DFT results

Q: What does DFT-r2SCAN give for the 121Sb nuclear gamma resonance (NGR) spectrum of In3Zr10Sb3 (No. 189)?
A: The isomer shift at Sb nuclei (InSb standard) is 2.11 mm/s, the Sb Mössbauer quadrupole coupling constant e²qQ is 4.23 mm/s, the electric field gradient V_zz at Sb is -9.65 ×10²¹ V/m² and the EFG asymmetry parameter η at the Sb site is 0.93.

Q: What does DFT-r2SCAN give for the 121Sb Mössbauer spectrum of Sr2Cu2SbP (P-6m2)?
A: The isomer shift at Sb nuclei (InSb standard) is 2.13 mm/s, the Sb Mössbauer quadrupole coupling constant e²qQ is -1.01 mm/s, the electric field gradient V_zz at Sb is 2.31 ×10²¹ V/m² and the EFG asymmetry parameter η at the Sb site is 0.00.